First-principles data

compound  space group  system  method  remark  result
ilmenite NiTiO3  R-3  Mo incorporated on the Ti sublattice, 1 of 8 replaced  PBEsol+SOC  not the ground state; doubtful  M_tot per cell 13.98 Bohr magnetons; highest spin moment of any atom 1.492 Bohr magnetons; maximum absolute m_orb over all atomic sites 0.145 Bohr magnetons
Sr2ScRuO6  R-3  neutral interstitial Li, periodic cell with 30 atoms  r²SCAN+D3(BJ)  not the ground state  M_tot per cell 8 Bohr magnetons; highest spin moment of any atom 1.623 Bohr magnetons
SbS  P-3m1  neutral Sb on the S site (site 3 of 3), periodic cell with 36 atoms  r²SCAN+D4  doubtful: the moment doesn't fit the electron count, so bands are partly filled on this k-mesh  M_tot per cell 0.556 Bohr magnetons; highest spin moment of any atom 0.032 Bohr magnetons
trirutile NiTa2O6  -  Ag incorporated on the Ta sublattice, dopant: Ag, 12.5%  vdW-DF2  -  M_tot per cell 5.913 Bohr magnetons; highest spin moment of any atom 1.552 Bohr magnetons
CsMnBiCl6  P312  neutral Cl vacancy, 27-atom cell  TASK  doubtful: the run may have ended in a false, metastable or unconverged electronic or spin state  M_tot per cell 16 Bohr magnetons
Mg3MnN3  Cmcm  neutral N monovacancy (5-fold site), periodic cell with 28 atoms  BEEF-vdW  -  M_tot per cell 1 Bohr magnetons; highest spin moment of any atom 2.922 Bohr magnetons
NaGeCl3  R3c  neutral Cl monovacancy, periodic cell with 30 atoms  GGA-PBEsol  -  M_tot per cell 1 Bohr magnetons; highest spin moment of any atom 0.170 Bohr magnetons
Sr2CdAs2  Cmc2_1  Sn incorporated on the As sublattice (6-fold site), 1 of 12 replaced  PBEsol+D3  doubtful: the moment doesn't fit the electron count, so bands are partly filled on this k-mesh  M_tot per cell 0.667 Bohr magnetons; highest spin moment of any atom 0.304 Bohr magnetons
karrooite (MgTi2O5)  -  C incorporated on the O sublattice (next to 2 Mg and 2 Ti), 1 of 30 replaced  optB88-vdW  -  M_tot per cell 2 Bohr magnetons; highest spin moment of any atom 1.371 Bohr magnetons
MgTiTa2O8  C2  neutral Ta monovacancy (8-fold site), periodic cell with 48 atoms  GGA-PBEsol  -  M_tot per cell 5 Bohr magnetons; highest spin moment of any atom 0.547 Bohr magnetons
Mg2CdZn4O7  R3m  neutral Zn monovacancy (site 1 of 4), periodic cell with 42 atoms  PBEsol+SOC  doubtful: the moment doesn't fit the electron count, so bands are partly filled on this k-mesh  M_tot per cell 1.75 Bohr magnetons; highest spin moment of any atom 0.329 Bohr magnetons; maximum absolute m_orb over all atomic sites 0.010 Bohr magnetons
gamma-InSe  R3m  Pd incorporated on the In sublattice (site 2 of 2), 1 of 14 replaced  LDA  -  M_tot per cell 0.954 Bohr magnetons; highest spin moment of any atom 0.292 Bohr magnetons
YHBrI  P-6m2  neutral I monovacancy, periodic cell with 32 atoms  vdW-DF2  -  M_tot per cell 1 Bohr magnetons; highest spin moment of any atom 0.149 Bohr magnetons
HBiSe2O6  Cmc2_1  Ge incorporated on the Bi sublattice, 1 of 4 replaced  vdW-DF2  doubtful: the moment doesn't fit the electron count, so bands are partly filled on this k-mesh  M_tot per cell 0.500 Bohr magnetons; highest spin moment of any atom 0.137 Bohr magnetons
TaOCl2Br  C2/m  Te incorporated on the Cl sublattice (2-fold site), 1 of 12 replaced  optB88-vdW  -  M_tot per cell 1.002 Bohr magnetons; highest spin moment of any atom 0.459 Bohr magnetons
Sc4C3  I-43d  Mn incorporated on the Sc sublattice, 1 of 16 replaced  r²SCAN  -  M_tot per cell 4 Bohr magnetons; highest spin moment of any atom 3.103 Bohr magnetons